Computed values

Ta<sub>5</sub>NbC<sub>3</sub> (Cm) was studied in LAK, where its density of states within about 0.4 eV of the Fermi energy equals 0.346 states/eV per atom. Within DFT (PBEsol), KRbAuBr<sub>3</sub>Cl (Pm) is found to have a density of states within about 0.4 eV of the Fermi energy of 0.300 states/eV per atom, a shear modulus (VRH average) of 6.70 GPa, a modulus of elasticity (Hill average) of 16.98 GPa, an ω<sub>max</sub>(Γ) of the simulation cell of 239.0 cm⁻¹, a ΔE<sub>mix</sub> vs. Amm2 Rb<sub>2</sub>AuBr<sub>3</sub>Cl and Amm2 K<sub>2</sub>AuBr<sub>3</sub>Cl of 0.574 meV/atom and a ν<sub>H</sub> of 0.267. Within r2SCAN meta-GGA, Ta4CuNi2 (Cmmm) is found to have a density of states within about 0.4 eV of the Fermi energy of 0.881 states/eV per atom, an ω<sub>max</sub>(Γ) of the simulation cell of 319.9 cm⁻¹ and a ΔE<sub>mix</sub> vs. P6/mmm Ta<sub>4</sub>Cu<sub>3</sub> and P6/mmm Ta<sub>4</sub>Ni<sub>3</sub> of 16.32 meV/atom. Nb<sub>2</sub>MoPt (Immm) was studied in SG4, where its density of states within about 0.4 eV of the Fermi energy equals 1.060 states/eV per atom. MgCoSb (F-43m) was studied in r²SCAN-L, where its density of states within about 0.4 eV of the Fermi energy equals 0.924 states/eV per atom. HfZrTaCu (I4/mmm) was studied in HISS, where its density of states within about 0.4 eV of the Fermi energy equals 0.649 states/eV per atom and its ω<sub>max</sub>(Γ) of the simulation cell equals 200.5 cm⁻¹. SrRu<sub>2</sub>Si<sub>2</sub> (I4/mmm) was studied in AM05, where its density of states within about 0.4 eV of the Fermi energy equals 0.423 states/eV per atom. Within r2SCAN meta-GGA, Pd2AlGa (P4/mmm) is found to have a density of states within about 0.4 eV of the Fermi energy of 0.298 states/eV per atom and an ω<sub>max</sub>(Γ) of the simulation cell of 264.9 cm⁻¹. Nb4V2CuAu3 (Amm2) was studied in MGGAC, where its density of states within about 0.4 eV of the Fermi energy equals 0.676 states/eV per atom. TiNb<sub>5</sub> (P-6m2) was studied in r2SCAN meta-GGA, where its density of states within about 0.4 eV of the Fermi energy equals 1.090 states/eV per atom and its ω<sub>max</sub>(Γ) of the simulation cell equals 274.7 cm⁻¹. NaLi<sub>2</sub>Se<sub>8</sub>S (Imm2) was studied in r²SCAN+D3(BJ)-ATM, where its density of states within about 0.4 eV of the Fermi energy equals 0.261 states/eV per atom. LaO (lanthanum monoxide) (Fddd) was studied in DFT-LDA, where its density of states within about 0.4 eV of the Fermi energy equals 0.463 states/eV per atom.